Simulation summary

formula; system; theory; remark; mean O-Si ICOHP for added oxygen bonded to 2 Si [eV]; mean ICOBI per O–Si bond, added O with 2 Si neighbors
(111) surface of CoSi2, terminated by a Si-Co-Si trilayer and initially bare, after adsorbing 8.2 O per square nanometre; simulation cell with a 1.10 nm² cross-section parallel to the surface; r2SCAN+rVV10; "a rebuilt layer, which a real surface needn't reach; from a provisional projection"; -8.13; 0.73